Calculated properties

Ti3N2 (R-3c) was studied in r2SCAN, where its atomic chlorine adsorption energy minus OH adsorption energy from the r²SCAN meta-GGA equals -0.318 eV.
Within r2SCAN, Mg₂Cu (Fddd, #70) (remark: −0.15 eV and −0.48 eV on other faces) is found to have an atomic chlorine adsorption energy minus OH adsorption energy from the r²SCAN meta-GGA of -0.174 eV.